First-principles data

formula	symmetry	method	result
Fe₅WTa₆	No. 65	r2SCAN meta-GGA	second-order elastic constant C11 318 GPa; second-order elastic constant C12 153 GPa; second-order elastic constant C13 139 GPa; second-order elastic constant C22 314 GPa; second-order elastic constant C23 141 GPa; second-order elastic constant C33 337 GPa
CdPtSr	No. 62	r2SCAN meta-GGA	second-order elastic constant C11 101 GPa; second-order elastic constant C12 45.9 GPa; second-order elastic constant C13 43.5 GPa; second-order elastic constant C22 90.1 GPa; second-order elastic constant C23 66.3 GPa; second-order elastic constant C33 100 GPa
tetragonal AuCsCl₃ perovskite	-	r2SCAN+rVV10	second-order elastic constant C11 34.9 GPa; second-order elastic constant C12 20.8 GPa; second-order elastic constant C13 6.6 GPa; second-order elastic constant C33 44.6 GPa; second-order elastic constant C44 6.8 GPa; second-order elastic constant C66 10.7 GPa
Zn₃PdIr₂Zr₃	No. 189	r2SCAN meta-GGA	second-order elastic constant C11 220 GPa; second-order elastic constant C12 130 GPa; second-order elastic constant C13 139 GPa; second-order elastic constant C33 169 GPa; second-order elastic constant C44 71.5 GPa
SnCsSb	No. 186	r2SCAN+rVV10	second-order elastic constant C11 42.1 GPa; second-order elastic constant C12 18.2 GPa; second-order elastic constant C13 15.2 GPa; second-order elastic constant C33 41.1 GPa; second-order elastic constant C44 17.0 GPa
La₄O₄Se₂S	No. 38	r2SCAN meta-GGA	second-order elastic constant C44 45.1 GPa; second-order elastic constant C55 15.0 GPa; second-order elastic constant C66 46.9 GPa
In₂AgSbTe₂	No. 119	r2SCAN+rVV10	second-order elastic constant C11 71.7 GPa; second-order elastic constant C12 25.1 GPa; second-order elastic constant C13 37.9 GPa; second-order elastic constant C33 58.1 GPa; second-order elastic constant C44 20.6 GPa; second-order elastic constant C66 9.8 GPa
VO₉H₄P₂	No. 130	r2SCAN+U	second-order elastic constant C11 113 GPa; second-order elastic constant C12 40.4 GPa; second-order elastic constant C13 28.5 GPa; second-order elastic constant C33 55.8 GPa; second-order elastic constant C44 24.4 GPa; second-order elastic constant C66 76.7 GPa